Simulation summary

ZnRh₂Y₂ in Immm was studied in r2SCAN+D3(BJ), where its density of states within about 0.2 eV of the Fermi level equals 0.487 states/eV per atom.

Within DFT-LDA, the CoAg₂Ba₂O₂Se₂ (100) surface in I4/mmm (8.1 Å thick layer) (remark: doubtful) is found to have a density of states within about 0.2 eV of the Fermi level of 0.376 states/eV per atom.

Within HSE12s, BiSb₃Te₆ in Imm2 is found to have a density of states within about 0.2 eV of the Fermi level of 0.586 states/eV per atom.

Within DFT-LDA, the CuPt₄ (110) surface in I4/m (12.9 Å thick layer) is found to have a density of states within about 0.2 eV of the Fermi level of 1.446 states/eV per atom.